According to DFT (r2SCAN), a film of VNi₂Ga on SiGe(110) has an interfacial energy of 0.56 J/m^2. At the DFT (r2SCAN) level, a film of LaPd₅ on GaN(0001) shows an interfacial energy of 0.86 J/m^2.